Simulation summary

Within rev-vdW-DF2//r2SCAN+rVV10, the reaction NH3(g) → NH2* + H* (dissociative adsorption; NH2 goes to the Ga atom and H to the As atom) at two bonded surface atoms (bare Ga and bare As) on clean GaAs (110) (surface supercell of 1.35 nm²) (remark: r2SCAN+rVV10 missed its lab check on barriers) is found to have a barrier height referenced to the adsorbed state of 2.07 eV, a transition state energy with respect to the isolated reactants of 0.93 eV and a reverse activation barrier E$_a$(rev) of 0.97 eV.
One impact of a neutral 5 eV H atom on H/Si(100)-(2×1) (two H per dimer, one on each atom) (θ$_i$ = 0°, b = 1.92 Å from Si at −1.2 Å and 0.14 Å from Si at −2.5 Å relative to the top, T$_{slab}$ = 0 K) was studied in r2SCAN molecular dynamics (remark: one trajectory, not a mean), where its E$_{kin}$ of the remaining atoms at the final time step (96 fs) equals 0.43 eV, its final ΔE$_{pot}$ (t = 96 fs) equals 0.39 eV and its energy dissipated by the damping representing the surrounding solid by the end of the 96 fs run equals 0.01 eV.
Within transition-state theory on HSE06-D3(BJ)//r2SCAN+rVV10, the reaction O-H* + SiH2Cl2 → O-SiH2Cl* + HCl (first ligand exchange) on chlorinated α-Al$_2$O$_3$ (0001) surface with 5.1 terminal Cl and 5.1 bridging OH per nm² (simulation cell of area 1.37 nm²) (remark: r2SCAN+rVV10 missed its lab check on barriers) is found to have a lg(r/s⁻¹) per vacant site for reaction from the gas phase at 100 °C and 1 Torr of -23.3, a lg(r/s⁻¹) per vacant site for reaction from the gas phase at 200 °C and 1 Torr of -18.4, a lg(r/s⁻¹) per vacant site for reaction from the gas phase at 300 °C and 1 Torr of -15.1, a lg(r/s⁻¹) per vacant site for reaction from the gas phase at 400 °C and 1 Torr of -12.8, a log10 of the rate constant (s⁻¹) for reaction from the adsorbed state at 100 °C of -16.0 and a log10 of the rate constant (s⁻¹) for reaction from the adsorbed state at 200 °C of -10.2.
the polar Pca2₁ phase of Hf$_{0.5}$Zr$_{0.5}$O$_2$ with 6.25 cat.% Sr and compensating vacancies on 3.12% of O sites ((001) epitaxial film, biaxial strain of +2%, alloy modelled by one Hf$_{15}$Zr$_{15}$Sr$_2$O$_{62}$ SQS, spatially uniform switching by oxygen transit through the metal planes, via Pbcm) was studied in r2SCAN+rVV10, where its mean anion travel with respect to the cation sublattice equals 0.712 Å and its path-averaged effective charge of an anion equals -2.06 e.
Ta(CH$_3$O)$_3$N* + CH$_3$OH* formation from Ta(CH$_3$OH)(CH$_3$O)$_3$N* on the (10$\bar{1}$1) plane of ε-TaN with a terminating N layer was studied in rev-vdW-DF2 (remark: this method missed its lab check), where its activation energy from the adsorbed reactant equals 0.32 eV.
Within r2SCAN meta-GGA, substitutional Cu_Al at the coincidence boundary between Al$_3$Sc (111) and N-terminated wz-AlN (000$\bar{1}$) (Γ = 1/1.16 atoms/nm², 4:13 interface supercell, twisted by 13.9°, AlN lattice strained 3.2% and 3.2%) (remark: not checked against measurements; an idealized interface, with no sites tried inside the AlN) is found to have an E$_{seg}$ at the most stable segregation site, relative to a substitutional site in bulk Al$_3$Sc (negative if bound) of -0.17 eV.
the gas-phase conversion of BCl$_2$OCH$_3$ to BCl(OCH$_3$)$_2$ via protonolysis by CH$_3$OH with release of HCl was studied in transition-state theory with Eckart tunneling on PW6B95-D3(BJ)//ωB97X-D3(BJ) (remark: the same calculation in ωB97M-V missed its lab check on rates), where its log10 of the high-pressure-limit rate constant (cm³ molecule⁻¹ s⁻¹) at 100 °C equals -18.7, its log10 of the high-pressure-limit rate constant (cm³ molecule⁻¹ s⁻¹) at 200 °C equals -17.8, its log10 of the high-pressure-limit rate constant (cm³ molecule⁻¹ s⁻¹) at 300 °C equals -17.3 and its log10 of the high-pressure-limit rate constant (cm³ molecule⁻¹ s⁻¹) at 400 °C equals -16.8.
An O atom (bonded to 1 In, 2 Ga and 1 Zn at 1.86 to 2.30 Å) in amorphous In-Ga-Zn oxide (In:Ga:Zn = 3:1:1) (defect-free, quenched sample 7) was studied in r2SCAN meta-GGA (remark: such values missed their lab check; a learned potential made the glass; the sign means little, as η is near 1), where its ¹⁷O quadrupolar coupling constant C_Q equals 3.36 MHz and its η (EFG) equals 0.99.